Computed values

HSE predicts that SrRu2Ge2 (I4/mmm) has an electronic DOS in a window of about ±0.4 eV centered on the Fermi energy of 0.286 states/eV per atom.
DFT-LDA predicts that a neutral In vacancy in InBi3Te4 (I4/mmm) (40-atom cell) (remark: doubtful) has an electronic DOS in a window of about ±0.4 eV centered on the Fermi energy of 0.502 states/eV per atom.
r²SCAN gives ScMn3Ni6Cu6 (R3) an electronic DOS in a window of about ±0.4 eV centered on the Fermi energy of 0.532 states/eV per atom, a spin polarization P close to the Fermi level of -16.97 %, a maximum spin magnetic moment on a single atom of 3.911 Bohr magnetons and an excess enthalpy over a mechanical mixture of R32 Sc2Ni3Cu3 and R32 Mn2Ni3Cu3 of 0.046 meV atom⁻¹.
OFR2 predicts that V_O^{×} in SrW4O12 (Im-3m) (periodic cell with 34 atoms) (remark: doubtful) has an electronic DOS in a window of about ±0.4 eV centered on the Fermi energy of 0.228 states/eV per atom.
HSE06+D3(BJ) gives Mo_Nb (site 1 of 2) in Nb3S4 (P-3m1) (1/12 substitution) an electronic DOS in a window of about ±0.4 eV centered on the Fermi energy of 0.255 states/eV per atom.
HSE gives a neutral Ca interstitial in Ca2Ag (Pnma) (24-atom cell) an electronic DOS in a window of about ±0.4 eV centered on the Fermi energy of 0.662 states/eV per atom.
BEEF-vdW predicts that Pd_Pt in SrPtZn (Pnma) (1/8 substitution) has an electronic DOS in a window of about ±0.4 eV centered on the Fermi energy of 0.339 states/eV per atom.
r²SCAN gives Fe4Co3Ni (Pmmm) an electronic DOS in a window of about ±0.4 eV centered on the Fermi energy of 0.698 states/eV per atom, a spin polarization P close to the Fermi level of -62.19 % and a maximum spin magnetic moment on a single atom of 3.035 Bohr magnetons.
rVV10 gives I substituting for Se (site 3 of 4) in Mo3ReS4Se4 (P3m1) (1 in 12) an electronic DOS in a window of about ±0.4 eV centered on the Fermi energy of 0.481 states/eV per atom.
GGA-PBEsol predicts that Co_In in Pd3In (Pm-3m) (1/8 substitution) (remark: doubtful: a missing or small moment may come from starting with too little spin, or none) has an electronic DOS in a window of about ±0.4 eV centered on the Fermi energy of 0.914 states/eV per atom.
r²SCAN predicts that B_N (site 4 of 5) in HfZr6C2N5 (Imm2) (1/10 substitution) has an electronic DOS in a window of about ±0.4 eV centered on the Fermi energy of 0.260 states/eV per atom.
GGA-PBEsol predicts that FeCo5Ni12 (Cmmm) has an electronic DOS in a window of about ±0.4 eV centered on the Fermi energy of 1.097 states/eV per atom, a spin polarization P close to the Fermi level of -63.26 %, a G_Hill of 117.0 GPa, an isotropic Young's modulus in the Voigt–Reuss–Hill (VRH) scheme of 300.5 GPa, a maximum spin magnetic moment on a single atom of 2.676 Bohr magnetons and a polycrystalline Poisson's ratio ν (Hill average) of 0.284.
HSE gives V_P^{×} in La8As3P3N (R-3m) (periodic cell with 30 atoms) an electronic DOS in a window of about ±0.4 eV centered on the Fermi energy of 0.557 states/eV per atom.
r²SCAN gives V_Mo^{×} (site 1 of 5) in WMo5Ir4Pt2 (Pmm2) (periodic cell with 48 atoms) an electronic DOS in a window of about ±0.4 eV centered on the Fermi energy of 0.686 states/eV per atom.
HSE predicts that Mn substituting for Ge in β-MoGe2 (I4/mmm) (5.56% Mn) has an electronic DOS in a window of about ±0.4 eV centered on the Fermi energy of 0.213 states/eV per atom, a spin polarization P close to the Fermi level of 40.49 %, a total magnetic moment per cell of 3.51 Bohr magnetons and a maximum spin magnetic moment on a single atom of 4.244 Bohr magnetons.
GGA-PBEsol predicts that In4Ga3Te6Se (P-1) has an electronic DOS in a window of about ±0.4 eV centered on the Fermi energy of 0.444 states/eV per atom, a G_Hill of 20.66 GPa, an isotropic Young's modulus in the Voigt–Reuss–Hill (VRH) scheme of 54.71 GPa, a polycrystalline Poisson's ratio ν (Hill average) of 0.324, a polycrystalline longitudinal elastic wave velocity vl of 3.423 km s⁻¹ and a transverse acoustic velocity vT in polycrystalline form of 1.746 km s⁻¹.
GGA-PBEsol predicts that Zr_Cr in MoSi2-type Cr2Al (1/18 substitution) has an electronic DOS in a window of about ±0.4 eV centered on the Fermi energy of 0.796 states/eV per atom.
optB86b-vdW predicts that Hf substituting for Ca in CaAg2 (Imma) (1 in 8) has an electronic DOS in a window of about ±0.4 eV centered on the Fermi energy of 0.516 states/eV per atom.
HSE gives WMo4Rh5 (P4/mmm) an electronic DOS in a window of about ±0.4 eV centered on the Fermi energy of 0.413 states/eV per atom.
BLYP gives P substituting for C in γ-MoC (P-6m2) (1 in 18) an electronic DOS in a window of about ±0.4 eV centered on the Fermi energy of 0.233 states/eV per atom.
GGA-PBEsol predicts that Ta_V^{×} in TaNb4VC3 (P3m1) (periodic cell with 36 atoms) has an electronic DOS in a window of about ±0.4 eV centered on the Fermi energy of 0.492 states/eV per atom.
HSE predicts that Cu substituting for Pd (site 2 of 3) in La2Pd4AgSi3 (P-4m2) (1 in 16) has an electronic DOS in a window of about ±0.4 eV centered on the Fermi energy of 0.430 states/eV per atom.
r²SCAN predicts that Pt substituting for Ir (site 2 of 3) in La2Ir4NiGe3 (P-4m2) (1 in 12) has an electronic DOS in a window of about ±0.4 eV centered on the Fermi energy of 0.623 states/eV per atom.
r²SCAN gives ZrNi3Ge2 (P63/mmc) an electronic DOS in a window of about ±0.4 eV centered on the Fermi energy of 0.600 states/eV per atom.
GGA-PBEsol predicts that Ni_Ir in Fe3Ir (P4/mmm) (1/8 substitution) has an electronic DOS in a window of about ±0.4 eV centered on the Fermi energy of 0.901 states/eV per atom, a spin polarization P close to the Fermi level of -7.95 %, a total magnetic moment per cell of 68.82 Bohr magnetons and a maximum spin magnetic moment on a single atom of 2.695 Bohr magnetons.
PBEsol+SOC gives MnPt2Ni9 (P-3m1) an electronic DOS in a window of about ±0.4 eV centered on the Fermi energy of 1.359 states/eV per atom, a maximum spin magnetic moment on a single atom of 3.373 Bohr magnetons and a largest absolute orbital contribution to an atom's magnetic moment of 0.090 Bohr magnetons.
HSE predicts that In_Ni in NiSi2 (Fm-3m) (1/16 substitution) (remark: doubtful) has an electronic DOS in a window of about ±0.4 eV centered on the Fermi energy of 0.271 states/eV per atom.
v2-sregTM gives Pt substituting for Ir in SrLaIr (P21/m) (1 in 8) an electronic DOS in a window of about ±0.4 eV centered on the Fermi energy of 0.600 states/eV per atom.
MGGAC gives KHg4Bi3 (P4/mmm) an electronic DOS in a window of about ±0.4 eV centered on the Fermi energy of 0.337 states/eV per atom.
optB86b-vdW gives Nb2ZrVB3 (Cm) an electronic DOS in a window of about ±0.4 eV centered on the Fermi energy of 0.524 states/eV per atom.
HSE gives Y3Al4Ge2 (P31m) an electronic DOS in a window of about ±0.4 eV centered on the Fermi energy of 0.327 states/eV per atom.
HSE gives Ta substituting for Hf (site 1 of 2) in Hf2TiVO8 (Pmmm) (1 in 6) an electronic DOS in a window of about ±0.4 eV centered on the Fermi energy of 0.000 states/eV per atom, a total magnetic moment per cell of 4 Bohr magnetons and a maximum spin magnetic moment on a single atom of 1.520 Bohr magnetons.